{"formula": "SrMg2As2", "sg": "P-3m1, no. 164", "case": "(11-20)-oriented surface, 8.8 Å film", "xc": "HISS", "remark": "doubtful: it includes the strain energy of another functional's geometry", "surface energy [J/m²]": 0.85}
{"formula": "Zn2VO4", "sg": "C2/m", "case": "(100) surface, 15.2 Å film", "xc": "PBEsol", "surface energy [J/m²]": 0.54}
{"formula": "Cd4HgS4Se", "sg": "R3m, no. 160", "case": "(11-20)-oriented surface, 8.3 Å film", "xc": "HSE06", "surface energy [J/m²]": 0.32}
{"formula": "BaTeS3", "sg": "Pnma", "case": "(001) surface, 5.5 Å film", "xc": "HISS", "remark": "doubtful: it includes the strain energy of another functional's geometry", "surface energy [J/m²]": 0.26}